r2SCAN meta-GGA run on BaPdSnSe4 in No. 140 finished: atomic volume = 29.4 A^3/atom
r2SCAN meta-GGA run on ScFe2Si2 in No. 139 finished: largest site-resolved magnetic moment = 2.50 μ_B, magnetization = 0.79 T, magnitude of the spin polarization at the Fermi level = 7 %, ferromagnetic stabilization energy relative to the lowest competing magnetic order = 23 meV per magnetic atom
r²SCAN+rVV10 run on CsAlSi in No. 129 finished: density ρ = 3.72 g/cc, crystal binding energy relative to isolated atoms = 3.26 eV atom⁻¹, total DOS at the Fermi energy = 0.167 per eV per atom
r²SCAN+U+rVV10 run on KGdCu2O4 in No. 123 finished: magnetic moment per atom = 0.00 Bohr magnetons per atom
r²SCAN0 run on Al2Si2O7 in P21/c finished: atomic volume = 9.2 A^3/atom
r²SCAN+rVV10 run on TlAsS3 in No. 71, (100)-oriented surface finished: surface energy per unit area = 0.26 J/m²
r²SCAN+rVV10 run on Cd3N2 in Ia-3, no spin finished: E_form = 0.39 eV atom⁻¹ [observed: Cd3N2 (Ia-3): formation enthalpy 162 kJ/mol (298 K)]
r2SCAN meta-GGA run on CsSnF3 in R3m finished: E_form = -2.66 eV atom⁻¹